DFT results

When the decomposition of surface-bound RuF5 to surface-bound RuF4 and F on Ru(0001) with 13.8 coadsorbed Al atoms per nm² (slab area 1.02 × 10⁻¹⁴ cm² per cell) is calculated with RPBE//rev-vdW-DF2 (remark: an adsorbed state may be short-lived; it may split as it lands; further bonds break past the saddle), the activation energy (Ea) relative to the adsorbed reactant state is 0.02 eV.
We ran rev-vdW-DF2 on the reaction CH3CCH* → CH3CC* + H* on Al/Ni-terminated NiAl(110) precovered with 5.3 Al(CH3) per nm² (0.94 nm² cell) (remark: this method missed its lab check on clean surfaces' barriers; the layer rearranges into a higher form than its reference, and a lower one may exist) and found that its activation energy (Ea) relative to the adsorbed reactant state is 1.69 eV, its reverse activation energy relative to the separately adsorbed products is 1.25 eV and its change in transition-state energy from the clean surface, with both energies relative to the gas is 0.60 eV.
We ran r2SCAN+rVV10//rev-vdW-DF2 on the reaction AlH3(N(CH3)3)* → AlH2(N(CH3)3)* + H* on Al/Sc-terminated Al3Sc(111) precovered with 2.5 Me-amd per nm² (2.03 nm² cell, Me-amd: N,N'-dimethylacetamidinate) (remark: the same calculation in rev-vdW-DF2 missed its lab check on clean surfaces' barriers; the layer rearranges into a higher form than its reference, and a lower one may exist; it may split as it lands) and found that its activation energy (Ea) relative to the adsorbed reactant state is 0.04 eV.
We ran optB88-vdW//rev-vdW-DF2 on Ti(N(CH3)2)2Cl2* → Ti(N(CH3)2)Cl2* + N(CH3)2* over Si/Ti-terminated Ti5Si3(0001) (remark: the same calculation in rev-vdW-DF2 missed its lab check; the program warned about an electronic state; the barrier may be far too high, as the path may not begin at the reactant's lowest pose; it probably has a faster way to split) and found that its activation energy (Ea) relative to the adsorbed reactant state is 0.61 eV and its transition-state energy relative to the gas-phase reactant is -2.84 eV.
We ran rev-vdW-DF2 on the reaction CO* → C* + O* on Al/Co-terminated CoAl(110) precovered with 6.6 AlCl per nm² (slab area 0.91 × 10⁻¹⁴ cm² per cell) (remark: this method missed its lab check on clean surfaces' barriers) and found that its activation energy (Ea) relative to the adsorbed reactant state is 2.11 eV, its reverse activation energy relative to the separately adsorbed products is 1.57 eV and its change in transition-state energy from the clean surface, with both energies relative to the gas is 0.28 eV.
When the decomposition (CH3)2NNH2* → N(CH3)2* + NH2* at 1.9 (EtCp) nm⁻² precoverage on Ir(111) (slab area 1.61 × 10⁻¹⁴ cm² per cell) is calculated with optB88-vdW//rev-vdW-DF2 (remark: the same calculation in rev-vdW-DF2 missed its lab check on clean surfaces' barriers), the activation energy (Ea) relative to the adsorbed reactant state is 0.20 eV.
When the reaction AlH(CH3)2* → AlH(CH3)* + CH3* on Al-terminated θ-CuAl2(001) precovered with 1.1 iPr-amd per nm² (1.83 nm² cell, iPr-amd: N,N'-diisopropylacetamidinate) is calculated with r2SCAN+rVV10//rev-vdW-DF2 (remark: the same calculation in rev-vdW-DF2 missed its lab check on clean surfaces' barriers), the activation energy (Ea) relative to the adsorbed reactant state is 0.17 eV, the reverse activation energy relative to the separately adsorbed products is 0.15 eV and the transition-state energy relative to the gas-phase reactant is -1.57 eV.
When the reaction Rh(C2H4)2(acac)* → Rh(C2H4)(acac)* + C2H4* on Rh(111) precovered with 5.7 NH per nm² (1.57 nm² cell, acac: acetylacetonate) is calculated with RPBE//rev-vdW-DF2 (remark: the barrier may be far too high, as the path may not begin at the reactant's lowest pose; DFT didn't follow the whole path; the reactant is unbound in this method, so this means little), the activation energy (Ea) relative to the adsorbed reactant state is 2.79 eV.